Calculations on ordered PbSe0.5Te0.5 (#25) with SCAN yield an atomic volume of 32.3 Å³/atom.

Calculations on K4CaSnSe2Te2 (Pm) with r2SCAN yield an atomic volume of 41.2 Å³/atom.

Calculations on MoW2Co (Ama2) with HSE12s (remark: doubtful) yield an energy relative to the composition-weighted average of Mo3Co and W3Co in their Pm-3n forms of -12.34 meV atom⁻¹.

With rVV10, we obtain for HfSe6Sn2 (#148) (+3.6% uniaxial strain along [11-20], other dimensions held) a lowest zone-center optical phonon frequency (negative if imaginary) of 17.86 1/cm.

With AM05, we obtain for Ga3Ge2Mg6Si (#5) an electronic density of states near the Fermi level (within about 0.4 eV) of 0.235 states/eV per atom.

Calculations on Ga2S2Se2Sr (#66) with optB88-vdW yield an atomic volume of 25.9 Å³/atom.

Calculations on Ga3GdO6 (#146) (+2.4% uniaxial strain along [0001]) with HSE06 yield an atomic volume of 10.9 Å³/atom.

Calculations on Al2MgSe4 (#82) with PBEsol yield a bulk modulus B_0 of 36 GPa.